| Compound | Space group | Theory | Remark | ΔHf [eV/atom] |
|---|---|---|---|---|
| AgCuIn2Se2S2 | P1, #1 | rev-vdW-DF2 | doubtful: it includes the strain energy of another functional's geometry | -0.45 |